Simulation summary

r2SCAN+rVV10 predicts that the reaction Si-CH3 + HBr → Si-Br + CH4 of one molecule with one Si-CH3 bond in low-k organosilicate glass (SiCOH) with a 1:1 CH3:Si ratio (Si22C22O33H66 supercell) (representative scissile bond of 1.84 Å, attacked Si center bearing 3 O and 1 C, departing C bearing 3 H and 1 Si, angled 109°, 112° and 112° from that bond) (remark: barely checked against measurements; the glass is a bond-switching model; probably about 0.2 eV too low, to judge by coupled cluster on molecules) has a transition-state energy (relative to the free gas and the empty glass) of 1.48 eV and an activation barrier (from the molecule's lowest state beside the bond) of 1.96 eV.

optB88-vdW//rev-vdW-DF2 gives COOH adsorbed on Ir(100) (remark: the same calculation in rev-vdW-DF2 missed its lab check) a formation energy (against H2O(g), CH4(g) and H2(g)) of 0.75 eV.